First-principles data

## BiCuOTe (bismuth copper oxytelluride) (space group P4/nmm, tetragonal)
r2SCAN+rVV10 results
shear elastic modulus: 27 GPa
E: 73 GPa

## LaMgCu2 (space group P63/mmc, hexagonal)
r2SCAN results
shear elastic modulus: 23 GPa
E: 61 GPa

## Hf2Te (space group P4/nmm, tetragonal)
r2SCAN+rVV10 results
shear elastic modulus: 39 GPa
E: 92 GPa

## Na3PtIn3O8 (space group C2/m)
r2SCAN results
shear elastic modulus: 50 GPa
E: 126 GPa

## Zr4MnBi2 (space group I4/mcm, tetragonal)
r2SCAN results
shear elastic modulus: 48 GPa
E: 118 GPa

## CuCd2GaSe2S2 (space group Cm, monoclinic)
r2SCAN+rVV10 results
shear elastic modulus: 20 GPa
E: 53 GPa

## Mn4FeGa (space group Cmmm, orthorhombic)
r2SCAN results
shear elastic modulus: 68 GPa
E: 169 GPa

## BiCu3S4 (space group I-42m, tetragonal)
r2SCAN results
shear elastic modulus: 19 GPa
E: 54 GPa